[r2SCAN+U] LaMn6O12 in #148: mass density = 5.52 g/cm³